Simulation summary

Task: estimate the ωB97X-D3(BJ) result for gaseous WEtCl5 (name: pentachloro(ethyl)tungsten).
Answer: vibrational zero-point energy 1.969 eV

Task: estimate the ωB97X-D3(BJ) result for gaseous V(SH)4 (name: tetrakis(sulfanyl)vanadium).
Answer: vibrational zero-point energy 1.031 eV

Q: What does ωB97X-D3(BJ) give for gaseous ZrH2Cl2⁺ (doublet, rearranged, cation of: dichlorodihydridozirconium)?
A: The vibrational zero-point energy is 0.465 eV, the ω$_{min}$ (harmonic) is 82 cm^-1 and the highest normal-mode frequency (harmonic) is 3851 cm^-1.

Task: estimate the ωB97X-D3(BJ) result for gaseous CoCp(CO) (name: carbonyl(cyclopentadienyl)cobalt).
Answer: vibrational zero-point energy 2.514 eV

Task: estimate the ωB97X-D3(BJ) result for gaseous Hf(OH)3⁺ (singlet, cation of: trihydroxohafnium).
Answer: vibrational zero-point energy 1.067 eV, ω$_{min}$ (harmonic) 103 cm^-1 and highest normal-mode frequency (harmonic) 3940 cm^-1

Task: estimate the ωB97X-D3(BJ) result for gaseous LiMe⁻ (doublet, anion of: methyllithium) (remark: more diffuse functions might bind the anion more).
Answer: vibrational zero-point energy 0.889 eV, ω$_{min}$ (harmonic) 380 cm^-1 and highest normal-mode frequency (harmonic) 3019 cm^-1

Task: estimate the ωB97X-D3(BJ) result for gaseous GeBr⁺ (singlet, cation of: bromogermylidyne radical).
Answer: vibrational zero-point energy 0.024 eV and vibrational frequency (harmonic) 389 cm^-1

Q: What does ωB97X-D3(BJ) give for gaseous Nb(NtBu)(NEt2) (name: (tert-butylimido)(diethylamido)niobium) (remark: a ground state's spin is unsure)?
A: The vibrational zero-point energy is 7.234 eV.

Task: estimate the ωB97X-D3(BJ) result for gaseous IrMe(CO)4⁺ (doublet, cation of: tetracarbonyl(methyl)iridium).
Answer: vibrational zero-point energy 1.918 eV

Q: What does ωB97X-D3(BJ) give for gaseous GeH3Et (name: ethylgermane)?
A: The vibrational zero-point energy is 2.428 eV.

Q: What does ωB97X-D3(BJ) give for gaseous Nb(SH)2⁻ (quintet, anion of: bis(sulfanyl)niobium) (remark: a ground state's spin is unsure)?
A: The vibrational zero-point energy is 0.458 eV, the ω$_{min}$ (harmonic) is 47 cm^-1 and the highest normal-mode frequency (harmonic) is 2674 cm^-1.

Task: estimate the ωB97X-D3(BJ) result for gaseous SnMe2(NMe2) (name: (dimethylamido)dimethyltin).
Answer: vibrational zero-point energy 4.183 eV

Task: estimate the ωB97X-D3(BJ) result for gaseous RhOBr (name: bromooxorhodium).
Answer: vibrational zero-point energy 0.087 eV

Q: What does ωB97X-D3(BJ) give for gaseous CoCl2⁺ (quintet, cation of: cobalt dichloride)?
A: The vibrational zero-point energy is 0.066 eV.

Task: estimate the ωB97X-D3(BJ) result for gaseous PH2(NHtBu)⁺ (doublet, cation of: (tert-butylamino)phosphine).
Answer: vibrational zero-point energy 4.290 eV

Task: estimate the ωB97X-D3(BJ) result for gaseous BH2(iPr)⁺ (doublet, cation of: isopropylborane).
Answer: vibrational zero-point energy 3.046 eV

Q: What does ωB97X-D3(BJ) give for gaseous SnHEt3 (name: triethylhydridotin)?
A: The vibrational zero-point energy is 5.526 eV.

Q: What does ωB97X-D3(BJ) give for gaseous MgCl(OiPr)⁻ (doublet, anion of: chloro(isopropoxo)magnesium)?
A: The vibrational zero-point energy is 2.680 eV.

Q: What does ωB97X-D3(BJ) give for gaseous Nb(NH2)3⁺ (doublet, cation of: triamidoniobium)?
A: The vibrational zero-point energy is 2.063 eV.

Task: estimate the ωB97X-D3(BJ) result for gaseous AlMe3(thf) (name: trimethyl(tetrahydrofuran)aluminium).
Answer: vibrational zero-point energy 6.184 eV

Q: What does ωB97X-D3(BJ) give for gaseous SbCl2I (name: dichloroiodoantimony)?
A: The vibrational zero-point energy is 0.083 eV.

Q: What does ωB97X-D3(BJ) give for gaseous Se(SH)2 (name: bis(sulfanyl)selenium)?
A: The vibrational zero-point energy is 0.549 eV, the ω$_{min}$ (harmonic) is 170 cm^-1 and the highest normal-mode frequency (harmonic) is 2737 cm^-1.

Task: estimate the ωB97X-D3(BJ) result for gaseous WSCl4⁺ (doublet, cation of: tetrachlorosulfidotungsten).
Answer: vibrational zero-point energy 0.196 eV, ω$_{min}$ (harmonic) 71 cm^-1 and highest normal-mode frequency (harmonic) 477 cm^-1

Q: What does ωB97X-D3(BJ) give for gaseous AlMe (name: methylaluminium)?
A: The vibrational zero-point energy is 0.916 eV, the ω$_{min}$ (harmonic) is 452 cm^-1 and the highest normal-mode frequency (harmonic) is 3093 cm^-1.